- Au4PbSiP2Sb2 (Amm2): GGA-PBEsol density 9.652 g/cm^3, mean nearest-neighbour (NN) spacing 2.417 Å, length of lattice vector a 10.81 Å, lattice parameter b 3.566 Å, c 11.86 Å, average nearest-neighbor distance for lead atoms 2.969 Å
- CoCrSi2 (P21), (100) surface, 4.6 Å film: GGA-PBE magnetic moment 0.77 μB per atom
- Al3Ni2Co (P-3m1, No. 164): GGA-PBE (remark: doubtful) direction-averaged Drude plasma frequency 5.448 eV, Drude plasma energy ħω_p along the c axis 5.474 eV
- Cu3Ni2(0 0 1) surface (Immm, No. 71), 12.7 Å film: GGA-PBE γ_surf 2.29 J m-2
- Ge3STe2(0 1 0) surface (Cm, No. 8), 6.1 Å film: SevenNet-0 (machine-learned potential) γ_surf 0.23 J m-2
- AlIn2PAs2 (Cm, No. 8): RPBE+D3 calculated min. direct gap 0.583 eV
- ZrHfC2(11-20) surface (R-3m, No. 166), 5.0 Å film: GGA-PBE density of states within about 0.2 eV of the Fermi energy 0.490 states/eV per atom
- IrCo3Si4 (R3), Au substituting for Ir, 1 in 4: r²SCAN+rVV10 substitutional energy 2.98 eV
- GaIn2 (I4/mmm, No. 139): GGA-PBEsol V/N 22.7 Å3/atom
- Pb8Se5S3, ultrathin sheet: revTPSS ionisation energy 4.43 eV
- Al4As3P (P-43m, No. 215): GGA-PBE density 3.299 g/cm^3, mean nearest-neighbour (NN) spacing 2.436 Å, length of lattice vector a 5.678 Å, P–neighbour distance averaged over the 4 closest atoms 2.414 Å, As–neighbour distance averaged over the 4 closest atoms 2.474 Å
- PtIrGeSi(1 0 0) surface (Pmn2_1, No. 31), 5.4 Å film: PW91 work function Φ 4.66 eV
- ZrHfSrBaO6 (Pmmm, No. 47): PET-MAD-S 1.6 (machine-learned potential) highest Γ-point phonon frequency of the simulation cell 810.9 cm-1
- Mo2WTaN4 (P2/m, No. 10), V_{Ta}⁰, 32-atom cell, from the pure elements: MS2 (remark: doubtful: it includes the strain energy of another functional's geometry) ΔE_f 1.80 eV
- Zr2GeSi3N8 (R-3m): GGA-PBEsol (remark: doubtful) harmonic average of the effective mass of holes over crystal directions 1.220 mₑ
- Mo3NbS4Se4 (Pm, No. 6), V_{S}⁰ (site 1 of 4), 24-atom cell: rev-vdW-DF2 density of states within about 0.4 eV of the Fermi energy 0.196 states/eV per atom
- Al2Ga2PAs3(11-20) surface (R3m, No. 160), 7.9 Å film: r²SCAN+rVV10 (remark: doubtful: it includes the strain energy of another functional's geometry) γ_surf 0.94 J m-2
- ScAlN2 (P3m1), neutral Sc interstitial, 36-atom cell: GGA-PBE maximum host-atom displacement Δr_max 1.424 Å
- Ni2CoSi6(1 0 0) surface (Immm, No. 71), 5.6 Å film: DFT-LDA γ_surf 1.84 J m-2
- MoTaS3Se (P3m1, No. 156): GGA-PBEsol density of states within about 0.4 eV of the Fermi energy 0.356 states/eV per atom
- MoWO6 (Pm, No. 6): rVV10 (remark: doubtful) average electron effective mass 0.85 mₑ
- InGaSb2 (P3m1), (11-20) surface, 6.8 Å film: GGA-PBEsol (remark: doubtful: it includes the strain energy of another functional's geometry) γ_surf 0.45 J m-2
- AlInCdO4(11-20) surface (R3m, No. 160), 6.7 Å film: GGA-PBE electron affinity (EA) 4.78 eV
- rhombohedral tungsten(IV) sulfide, ultrathin sheet, 2 layers: DFT-LDA (remark: doubtful) electron affinity (EA) 3.93 eV